Within r2SCAN, tetragonal MgVO2 (space group I4_1/amd) is found to have a magnetization M of 0.00 Bohr magnetons per atom.

Within r2SCAN, Ta3GeC2 (space group P63/mmc) is found to have a magnetization M of 0.00 Bohr magnetons per atom.

Within r2SCAN, tetragonal CaY3Si8 (space group P-4m2) is found to have a magnetization M of 0.00 Bohr magnetons per atom.

Within r2SCAN, orthorhombic Sc4VMo7B8C4 (space group Amm2) is found to have a magnetization M of 0.00 Bohr magnetons per atom.

Within r2SCAN, tetragonal Hf3Zr3TaOs2 (space group I4mm) is found to have a magnetization M of 0.00 Bohr magnetons per atom.

rhombohedral W2Ni3P (space group R-3m) was studied in r2SCAN (remark: the magnetic order is undecided), where its magnetization M equals 0.24 Bohr magnetons per atom.

tetragonal MgV3O4 (space group P-4m2) was studied in r2SCAN, where its magnetization M equals 0.00 Bohr magnetons per atom.

triclinic Al5TiO9 (space group P-1) was studied in r2SCAN, where its magnetization M equals 0.00 Bohr magnetons per atom.

Within r2SCAN, orthorhombic Ca3Hf2O7 (space group Cmc2_1) is found to have a magnetization M of 0.00 Bohr magnetons per atom.

hexagonal Hf6IrSb2 (space group P-62m) was studied in r2SCAN, where its magnetization M equals 0.00 Bohr magnetons per atom.

Within r2SCAN, tetragonal TiIr5Si (space group P4/mmm) is found to have a magnetization M of 0.00 Bohr magnetons per atom.

trigonal WO3 (space group P31m) was studied in r2SCAN, where its magnetization M equals 0.00 Bohr magnetons per atom.